## FeCr2Te4 (C2/m)
DFT (PBEsol) results
density of states within about 0.2 eV of the Fermi level: 0.581 states/eV per atom
spin polarisation near the Fermi level: 55.28 %
largest spin moment on one atom: 2.880 μB

## Au2MgCaSi2 (P-3m1, no. 164)
r2SCAN+rVV10 results
density of states within about 0.2 eV of the Fermi level: 0.315 states/eV per atom

## Ga2Au2La3 (C2/m, no. 12)
r2SCAN+SOC results
density of states within about 0.2 eV of the Fermi level: 0.692 states/eV per atom

## Bi3FeRh4La2 (P-4m2, no. 115)
HISS results
remark: not the ground state
density of states within about 0.2 eV of the Fermi level: 0.344 states/eV per atom
spin polarisation near the Fermi level: 13.73 %
largest spin moment on one atom: 3.443 μB